Q: What does optB88-vdW//rev-vdW-DF2 give for the reaction Ru(EtCp)(dmpd)(g) + chd(g) → Ru(s) + cyclo[C(CHCH3)CHCHCHCH](g) + cyclo[CH2CH2CH2CH2CHCH](g) + 2 CH3CCH(g) + 1/2 C2H4(g) (chd: 1,3-cyclohexadiene, dmpd: 2,4-dimethylpentadienyl) (remark: this method missed its lab check, putting depositions too far uphill)?
A: The reaction energy from total electronic energies is 3.53 eV, the reaction free energy ΔG(T = 200 °C, pi = 1 bar for each gas) is 1.08 eV, the reaction free energy ΔG(T = 300 °C, pi = 1 bar for each gas) is 0.62 eV and the reaction free energy ΔG(T = 400 °C, pi = 1 bar for each gas) is 0.16 eV.

Q: What does optB88-vdW//rev-vdW-DF2 give for the reaction Ir(acac)(CO)2(g) → Ir(s) + 3/2 C2H4(g) + 4 CO(g) + 1/2 H2(g) (acac: acetylacetonate) (remark: this method missed its lab check, putting depositions too far uphill)?
A: The reaction energy from total electronic energies is 4.69 eV, the reaction free energy ΔG(T = 200 °C, pi = 1 bar for each gas) is 0.62 eV, the reaction free energy ΔG(T = 300 °C, pi = 1 bar for each gas) is -0.13 eV and the reaction free energy ΔG(T = 400 °C, pi = 1 bar for each gas) is -0.87 eV.

Task: estimate the RPBE//rev-vdW-DF2 result for the reaction Rh(cod)Cp(g) + 1/4 CH3CH2OH(g) → Rh(s) + cod(g) + CpH(g) + 1/4 CH2CO(g) (cod: 1,5-cyclooctadiene) (remark: this method missed its lab check, putting depositions too far uphill).
Answer: reaction energy from total electronic energies 0.46 eV, reaction free energy ΔG(T = 200 °C, pi = 1 bar for each gas) -0.52 eV, reaction free energy ΔG(T = 300 °C, pi = 1 bar for each gas) -0.72 eV and reaction free energy ΔG(T = 400 °C, pi = 1 bar for each gas) -0.90 eV

Q: What does r2SCAN+rVV10//rev-vdW-DF2 give for the reaction Sc(N(CH3)2)3(g) + 3/2 [AlI3]2(g) + 3 H2(g) → Al3Sc(s) + 3 HCN(g) + 3 CH4(g) + 9 HI(g) (remark: this method missed its lab check, putting depositions too far uphill)?
A: The reaction energy from total electronic energies is 13.48 eV, the reaction free energy ΔG(T = 200 °C, pi = 1 bar for each gas) is 6.05 eV, the reaction free energy ΔG(T = 300 °C, pi = 1 bar for each gas) is 4.71 eV and the reaction free energy ΔG(T = 400 °C, pi = 1 bar for each gas) is 3.39 eV.

Q: What does rev-vdW-DF2 give for the reaction 3 Rh(C2H4)2Cp(g) + 4 SiH4(g) → Rh3Si4(s) + 3 CpH(g) + 6 C2H4(g) + 13/2 H2(g) (remark: this method missed its lab check, putting depositions too far uphill)?
A: The reaction energy from total electronic energies is -4.71 eV, the reaction free energy ΔG(T = 200 °C, pi = 1 bar for each gas) is -10.43 eV, the reaction free energy ΔG(T = 300 °C, pi = 1 bar for each gas) is -11.55 eV and the reaction free energy ΔG(T = 400 °C, pi = 1 bar for each gas) is -12.67 eV.

Q: What does RPBE//rev-vdW-DF2 give for deposition of solid Mo from gaseous MoCl4 and HI by MoCl4 + 4 HI → Mo + 2 I2 + 4 HCl, with all other species gaseous (remark: this method missed its lab check, putting depositions too far uphill)?
A: The reaction energy from total electronic energies is 0.84 eV, the reaction free energy ΔG(T = 200 °C, pi = 1 bar for each gas) is 0.51 eV, the reaction free energy ΔG(T = 300 °C, pi = 1 bar for each gas) is 0.42 eV and the reaction free energy ΔG(T = 400 °C, pi = 1 bar for each gas) is 0.34 eV.

Q: What does r2SCAN+rVV10//rev-vdW-DF2 give for the reaction 9/2 Mo(s) + CH3CH2I(g) → 2 Mo2C(s) + 1/2 MoI2(s) + 5/2 H2(g) (remark: not checked against measurements)?
A: The reaction energy from total electronic energies is -0.96 eV, the reaction free energy ΔG(T = 200 °C, pi = 1 bar for each gas) is -2.08 eV, the reaction free energy ΔG(T = 300 °C, pi = 1 bar for each gas) is -2.20 eV and the reaction free energy ΔG(T = 400 °C, pi = 1 bar for each gas) is -2.33 eV.

Q: What does r2SCAN+rVV10//rev-vdW-DF2 give for the reaction NbH3Cp2(g) + 4 SiH4(g) → NbSi2(s) + 2 cyclo[CH(SiH3)CHCHCHCH](g) + 13/2 H2(g) (remark: this method missed its lab check, putting depositions too far uphill)?
A: The reaction energy from total electronic energies is -0.55 eV, the reaction free energy ΔG(T = 200 °C, pi = 1 bar for each gas) is -2.71 eV, the reaction free energy ΔG(T = 300 °C, pi = 1 bar for each gas) is -3.12 eV and the reaction free energy ΔG(T = 400 °C, pi = 1 bar for each gas) is -3.55 eV.

Task: estimate the optB88-vdW//rev-vdW-DF2 result for the reaction Ti(CH3)Cl3(g) + Al(CH3)3(g) → TiAl(s) + 1/2 C2H6(g) + 3 CH3Cl(g) (remark: this method missed its lab check, putting depositions too far uphill).
Answer: reaction energy from total electronic energies 3.34 eV, reaction free energy ΔG(T = 200 °C, pi = 1 bar for each gas) 2.96 eV, reaction free energy ΔG(T = 300 °C, pi = 1 bar for each gas) 2.86 eV and reaction free energy ΔG(T = 400 °C, pi = 1 bar for each gas) 2.77 eV

Task: estimate the optB88-vdW//rev-vdW-DF2 result for the reaction Ti(N(CH3)2)4(g) + 3/2 [Al(N(CH3)2)3]2(g) → Al3Ti(s) + 13 CH3NCH2(g) + 13/2 H2(g) (remark: this method missed its lab check, putting depositions too far uphill).
Answer: reaction energy from total electronic energies 21.73 eV, reaction free energy ΔG(T = 200 °C, pi = 1 bar for each gas) 7.04 eV, reaction free energy ΔG(T = 300 °C, pi = 1 bar for each gas) 4.48 eV and reaction free energy ΔG(T = 400 °C, pi = 1 bar for each gas) 1.90 eV

Task: estimate the rev-vdW-DF2 result for the reaction Mo(N(CH3)2)4(g) + 2 SiH4(g) → MoSi2(s) + 4 CH3NCH2(g) + 6 H2(g) (remark: this method missed its lab check, putting depositions too far uphill).
Answer: reaction energy from total electronic energies 1.41 eV, reaction free energy ΔG(T = 200 °C, pi = 1 bar for each gas) -3.76 eV, reaction free energy ΔG(T = 300 °C, pi = 1 bar for each gas) -4.67 eV and reaction free energy ΔG(T = 400 °C, pi = 1 bar for each gas) -5.60 eV

Q: What does r2SCAN+rVV10//rev-vdW-DF2 give for the reaction CoCp(CO)2(g) + 2 SiH3CH3(g) → CoSi2(s) + 7/2 C2H2(g) + 2 CO(g) + 5 H2(g) (remark: this method missed its lab check, putting depositions too far uphill)?
A: The reaction energy from total electronic energies is 9.96 eV, the reaction free energy ΔG(T = 200 °C, pi = 1 bar for each gas) is 4.37 eV, the reaction free energy ΔG(T = 300 °C, pi = 1 bar for each gas) is 3.39 eV and the reaction free energy ΔG(T = 400 °C, pi = 1 bar for each gas) is 2.39 eV.

Q: What does optB88-vdW//rev-vdW-DF2 give for the reaction 2 Ni(Me-amd)2(g) + SiH3CH3(g) → Ni2Si(s) + 2 HMe-amd(g) + 2 CH3NCCH2(g) + 2 CH2NH(g) + 3/2 H2(g) + CH3(g) (HMe-amd: N,N'-dimethylacetamidine, Me-amd: N,N'-dimethylacetamidinate) (remark: this method missed its lab check, putting depositions too far uphill)?
A: The reaction energy from total electronic energies is 3.88 eV, the reaction free energy ΔG(T = 200 °C, pi = 1 bar for each gas) is -0.58 eV, the reaction free energy ΔG(T = 300 °C, pi = 1 bar for each gas) is -1.42 eV and the reaction free energy ΔG(T = 400 °C, pi = 1 bar for each gas) is -2.25 eV.

Task: estimate the RPBE//rev-vdW-DF2 result for the reaction 5 [AlH(CH3)2]2(g) + TiI4(g) → TiAl2(s) + 4 Al(CH3)3(g) + 4 Al(CH3)2I(g) + 5 H2(g) (remark: this method missed its lab check, putting depositions too far uphill).
Answer: reaction energy from total electronic energies 1.55 eV, reaction free energy ΔG(T = 200 °C, pi = 1 bar for each gas) -3.65 eV, reaction free energy ΔG(T = 300 °C, pi = 1 bar for each gas) -4.65 eV and reaction free energy ΔG(T = 400 °C, pi = 1 bar for each gas) -5.66 eV

Q: What does RPBE//rev-vdW-DF2 give for the reaction 3/2 Ru(s) + O3(g) → 3/2 RuO2(s) (remark: not checked against measurements)?
A: The reaction energy from total electronic energies is -5.23 eV, the reaction free energy ΔG(T = 200 °C, pi = 1 bar for each gas) is -4.15 eV, the reaction free energy ΔG(T = 300 °C, pi = 1 bar for each gas) is -3.94 eV and the reaction free energy ΔG(T = 400 °C, pi = 1 bar for each gas) is -3.73 eV.

Q: What does rev-vdW-DF2 give for the reaction Ti(CH3)2Cp2(g) + 2 SiH3N(CH3)2(g) → TiSi2(s) + 2 CH3NCH2(g) + 6 C2H4(g) (remark: this method missed its lab check, putting depositions too far uphill)?
A: The reaction energy from total electronic energies is 3.56 eV, the reaction free energy ΔG(T = 200 °C, pi = 1 bar for each gas) is -0.19 eV, the reaction free energy ΔG(T = 300 °C, pi = 1 bar for each gas) is -0.97 eV and the reaction free energy ΔG(T = 400 °C, pi = 1 bar for each gas) is -1.73 eV.